DFT results

DFT-r2SCAN gives Dy₅P₁₂Ru₁₉ (P6̄2m) a Dy 5d projected DOS at the Fermi level (states/eV per Dy atom) of 0.35, a Ru 4d projected DOS at the Fermi level (states/eV per Ru atom) of 0.57 and a P 3p projected DOS at the Fermi level (states/eV per P atom) of 0.12.